## ZrCr₂Mn (space group F4̄3m), lattice fixed to that of TiCr₂Mn
r²SCAN results
remark: doubtful
mean distance to the nearest neighbour: 2.501 Å
mean distance from the Zr site to its 8 nearest neighbours: 2.501 Å

## InAl2P2N (space group I-4m2)
PET-OMat-S (machine-learned potential) results
formation energy: -0.48 eV/atom

## AlIn2Se2S2 (space group C2/m)
r²SCAN results
remark: without LO-TO splitting
highest zone-center phonon frequency: 267 cm-1

## Ba₂SrSc (space group F4̄3m)
r²SCAN results
formation energy: 0.29 eV/atom